Calculated properties

ordered Cs0.5Rb0.5Ga3 [Cm, monoclinic], +1.8% shear strain between [010] and [100] / PBEsol / mean distance to the nearest neighbour: 2.812 Å / shortest distance from Rb to its first shell of neighbours: 3.566 Å / longest distance from Rb to its first shell of neighbours: 4.164 Å
CdHgSTe [R3m, rhombohedral] / PET-OMat-S (machine-learned potential) / bulk modulus: 38 GPa
Cs4RhAgC4 [P-3m1, trigonal] / PET-OMat-S (machine-learned potential) / elastic constant C44: 2.27 GPa
TiAs [Fm-3m, cubic] / PET-OMat-S (machine-learned potential) / volume: 17.5 Å³/atom
Sn2SiC [Cm, monoclinic] / r²SCAN (remark: doubtful: the k-mesh, or the interpolation on it, may be too coarse) / density of states within about 0.2 eV of the Fermi level: 0.274 states/eV per atom
GaAlAs2 [Cm] / PBEsol / shortest distance from Ga to its first shell of neighbours: 2.464 Å / longest distance from Ga to its first shell of neighbours: 2.468 Å
Sn2SiGeO8 [I-4, tetragonal] / MACE-MPA-0+D3(BJ) (machine-learned potential) / elastic constant C44: 36.40 GPa / Poisson's ratio (Hill average): 0.373 / longitudinal speed of sound in a polycrystal: 6.759 km/s / transverse speed of sound in a polycrystal: 3.045 km/s / elastic Debye temperature: 471.1 K
Tl2CO [P3m1, trigonal], on the lattice of In2CO / PBE / density of states within about 0.2 eV of the Fermi level: 0.197 states/eV per atom / mean Fermi velocity: 5.001 10⁵ m/s
TiTaVN3 [Imm2, orthorhombic] / PET-OMat-S (machine-learned potential) / formation energy: -1.27 eV/atom
Pt2Co2GeSi3 [Pm, monoclinic], +1.2% biaxial strain in the (001) plane / PBEsol / longest distance from Co to its first shell of neighbours: 2.929 Å / strain normal to the (001) plane: -1.130 %
MoReS2Se2 [P-6m2, hexagonal] / LDA (remark: doubtful: it includes the strain energy of another functional's geometry) / formation energy: -0.60 eV/atom
VN [P6_3mc, hexagonal], +1.5% biaxial strain in the (0001) plane / optB88-vdW / density of states at the Fermi level: 0.555 states/eV per atom / mean Fermi velocity: 2.248 10⁵ m/s / energy relative to the unstrained cell: 3.858 meV/atom / mean in-plane stress, positive in tension: 3.929 GPa